{"formula": "Cr₄GeSe₈", "sg": "#216", "case": "neutral selenium vacancy (V_{Se}) (3-fold site), 26-atom supercell", "xc": "PBEsol", "density of states within about 0.4 eV of the Fermi level [states/eV per atom]": 0.306, "spin polarisation near the Fermi level [%]": 51.31, "net spin moment of the cell [μB]": 23.52, "largest spin moment on one atom [μB]": 3.002}
{"formula": "Mo6CoPt", "sg": "P4/mmm", "case": "neutral Mo vacancy (next to 8 Mo and 4 Pt), 32-atom cell", "xc": "r2SCAN", "density of states within about 0.4 eV of the Fermi level [states/eV per atom]": 0.983}
{"formula": "BaGa₂Ge₂", "sg": "#164", "case": "copper substitutional on germanium (Cu_{Ge}), 8.33% Cu substitution", "xc": "BEEF-vdW", "density of states within about 0.4 eV of the Fermi level [states/eV per atom]": 0.299}
{"formula": "RuPtNi₂", "sg": "#123", "case": "palladium substitutional on platinum (Pd_{Pt}), 1 of 8 replaced", "xc": "r2SCAN", "density of states within about 0.4 eV of the Fermi level [states/eV per atom]": 1.155}
{"formula": "Ti₃NbCo₄Cu₂", "sg": "#38", "xc": "PBEsol", "density of states within about 0.4 eV of the Fermi level [states/eV per atom]": 0.823, "shear modulus (Hill average) [GPa]": 69.30, "Young's modulus (Hill average) [GPa]": 184.7, "highest zone-centre vibration of the computed cell [cm⁻¹]": 316.8, "Poisson's ratio (Hill average)": 0.333, "longitudinal speed of sound in a polycrystal [km/s]": 6.002}
{"formula": "ZrZnInAl", "sg": "Pmmm", "case": "Ag substituting for In, 1 in 8", "xc": "r2SCAN+rVV10", "density of states within about 0.4 eV of the Fermi level [states/eV per atom]": 0.265}
{"formula": "CaYAuGe", "sg": "#216", "case": "silicon substitutional on germanium (Si_{Ge}), 1 of 8 replaced", "xc": "r2SCAN+SOC", "density of states within about 0.4 eV of the Fermi level [states/eV per atom]": 0.300}
{"formula": "Mg₆In₂Ga", "sg": "#189", "case": "neutral magnesium vacancy (V_{Mg}) (13-fold site), 27-atom supercell", "xc": "HSE06", "density of states within about 0.4 eV of the Fermi level [states/eV per atom]": 0.287}
{"formula": "CrIr₃", "sg": "#221", "xc": "r2SCAN+SOC", "density of states within about 0.4 eV of the Fermi level [states/eV per atom]": 0.716, "largest spin moment on one atom [μB]": 2.465, "largest orbital moment on one atom, in size [μB]": 0.093}
{"formula": "Sc₃S₄", "sg": "#2", "xc": "PBEsol", "density of states within about 0.4 eV of the Fermi level [states/eV per atom]": 0.287}
{"formula": "Au₁₃Cu₃", "sg": "#38", "case": "neutral gold vacancy (V_{Au}) (site 2 of 7), 32-atom supercell", "xc": "HSE06", "density of states within about 0.4 eV of the Fermi level [states/eV per atom]": 0.212}
{"formula": "La₂Cu₃ZnAl₄", "sg": "#115", "case": "neutral aluminum vacancy (V_{Al}) (site 2 of 3), 30-atom supercell", "xc": "PBEsol", "density of states within about 0.4 eV of the Fermi level [states/eV per atom]": 0.626}
{"formula": "rock-salt TaC", "case": "yttrium substitutional on tantalum (Y_{Ta}), 1 of 16 replaced", "xc": "optPBE-vdW", "density of states within about 0.4 eV of the Fermi level [states/eV per atom]": 0.326}
{"formula": "WMo2Ru5", "sg": "Fmm2", "case": "neutral Ru-on-W antisite, 32-atom cell", "xc": "MS2", "density of states within about 0.4 eV of the Fermi level [states/eV per atom]": 0.872}
{"formula": "RuCu₃Al₆", "sg": "#156", "case": "lead substitutional on aluminum (Pb_{Al}) (site 1 of 6), 1 of 18 replaced", "xc": "LDA", "density of states within about 0.4 eV of the Fermi level [states/eV per atom]": 0.230}
{"formula": "Zr5Sn3S", "sg": "P63/mcm", "case": "neutral Zr-on-Sn antisite, 36-atom cell", "xc": "HSE06", "density of states within about 0.4 eV of the Fermi level [states/eV per atom]": 0.412}